| Compound | Case | Functional | Remark | Fermi level below the valence band edge (undoped host with as many holes in rigid bands) [eV] | Density of states at the Fermi level (undoped host with as many holes in rigid bands) [per eV per cm³] |
|---|---|---|---|---|---|
| c-Ge (Fd-3m) at a substitutional Tl doping level of 3.4×10²⁰ cm⁻³ (atomic fraction 0.781%) | periodic dopants in charge state q = 0, undoped lattice parameters from r2SCAN, w/o SOC, CB edge taken as Ec(L) | TASK on r²SCAN geometries | not checked against measurements | 0.235 | 2.3e+21 |